r2SCAN+rVV10 shifted to the HSE06 gap gives triclinic C18H12Lu2O14 (P-1, no. 2) a refractive index at 589 nm (at 28° from b) of 1.69, a refractive index at 589 nm (at 23° from a) of 1.74 and a refractive index at 589 nm (at 41° from c) of 1.92.

r2SCAN predicts that hexagonal Ce2Co7B3 (P6/mmm, no. 191) has an electrons per atom (filled shells, B 2p) of 2.6 and a band centre from the Fermi level (filled shells, B 2p) of -4.07 eV.

r2SCAN predicts that monoclinic Ca3Au3Si (C2/m, no. 12) has a unscreened plasma energy of free electrons of 3.35 eV, a least unscreened plasma energy over polarisations of 1.86 eV, a lowest plasmon of 11.64 eV, a plasmonic quality −ε1/ε2 at 633 nm of 0.36, a sunlight absorbed by an opaque piece of 41 % and a daylight through a 10 nm film of 38 %.

r2SCAN predicts that tetragonal GdPt2Si2 (P4/nmm, no. 129) has a field gradient Vzz (Gd) of 4.80 ×10²¹ V/m², a field gradient's asymmetry (Gd) of 0.01, a quadrupole coupling size (Gd) of 147 MHz and a highest NQR line (Gd) of 73.7 MHz.

r2SCAN predicts that orthorhombic Ta2NbW3Mo6 (Immm, no. 71) has a wavelength (dip in reflectance) of 540 nm and a reflectance (dip in reflectance) of 52 %.

r2SCAN gives trigonal Ca2Pt12Ge7 (P-3, no. 147) a states at the Fermi level per eV per atom of its element (Ca 3d) of 0.39, a states at the Fermi level per eV per atom of its element (Pt 5d) of 0.34, a states at the Fermi level per eV per atom of its element (Ge 4s) of 0.061 and a states at the Fermi level per eV per atom of its element (Ge 4p) of 0.32.

r2SCAN+U predicts that Ce2NBr3 (I41/a) has a field gradient Vzz (N) of 0.70 ×10²¹ V/m², a field gradient's asymmetry (N) of 0.97, a quadrupole coupling size (N) of 0.344 MHz and a highest NQR line (N) of 0.341 MHz.

r2SCAN gives monoclinic Mg6ZnGa2 (C2/m, no. 12) a volume of 20 Å³/atom.

r2SCAN predicts that iridium-193 Mössbauer spectra of tetragonal IrPtGe4 (I41/amd, no. 141) has an isomer shift against Ir metal (Ir) of 0.30 mm/s.

r2SCAN gives tetragonal BaScGa2 (P4/mmm, no. 123) a unscreened plasma energy of free electrons of 4.51 eV, a least unscreened plasma energy over polarisations of 3.10 eV, a lowest plasmon of 11.53 eV, a plasmonic quality −ε1/ε2 at 633 nm of 0.12, a sunlight absorbed by an opaque piece of 44 % and a daylight through a 10 nm film of 25 %.

r2SCAN gives orthorhombic Co2PdPt (Cmmm, no. 65) a mean Bader charge (Co) of 0.49 e, a mean Bader charge (Pd) of -0.33 e and a mean Bader charge (Pt) of -0.65 e.

r2SCAN predicts that orthorhombic YNiZn4 (Pmma, no. 51) has a theoretical band gap of 0.0 eV.